Computed values

Compound; Space group; System; Functional; Density of states within about 0.4 eV of the Fermi level [states/eV per atom]
Ni3RuSi8; Pm-3m; neutral Ni vacancy, 24-atom cell; WC; 0.251
WTiMo2Te8; Pmm2; neutral titanium-on-molybdenum antisite defect (site 1 of 2), 24-atom simulation cell; rev-vdW-DF2; 0.656
Zr3WRu2Si3; Amm2; -; WC; 0.408
CoNi2S4; I4_1/amd; neutral carbon in an interstitial position, 28-atom simulation cell; DFT (r2SCAN); 0.516
HfZr3TiN5; Imm2; -; r2SCAN+rVV10; 0.345
CdGeBi2; P-4m2; tin-for-bismuth substitution, Sn doping level: 6.25%; DFT (LDA); 0.446
Ti3Nb3Al2C4; P3m1; Sc substituting for Ti (site 2 of 3), 11.1% Sc; DFT-PBEsol; 0.308
Ca2Pd3Ge; R-3m; zirconium-for-calcium substitution, Zr doping level: 25%; DFT (r2SCAN); 0.485